Simulation summary

Ga2SbBi(11-20) surface (R3m), 6.7-Å-thick slab / PBE / E_surf 0.38 J/m²
Sn3N4 (P31c) / r2SCAN / enthalpy of formation 0.21 eV atom⁻¹
CsNbF6 (R-3) / HSE06@PBE / theoretical bandgap energy 8.24 eV
La2HfWO8 (Pc), neutral La vacancy (site 2 of 2), 24-atom cell / PBEsol / total magnetic moment per cell 3 Bohr magnetons / largest local magnetic moment (spin contribution) 0.355 Bohr magnetons
HfZrN2 (P-6m2), selenium replacing nitrogen (Se_N), 25% Se doping / PBEsol / density of electronic states g(E) within roughly 0.4 eV on either side of the Fermi level 0.422 states/eV per atom
willemite-II Si3N4 / HSE06@PBE / theoretical largest energy gap near the Fermi level 5.555 eV / theoretical highest occupied to lowest unoccupied eigenvalue gap 5.555 eV [experimental value: Si3N4 (amorphous): band gap 5.0 eV (stoichiometric)]
HfTiO4, (100) film, around 12 Å in thickness, indices relative to the ordered structure's axes, outermost O exchanged for Se / HSEsol / theoretical bandgap energy 2.26 eV
Be3ZnSTe2Se (Cm) / PBE / V/N 20.7 Å³ per atom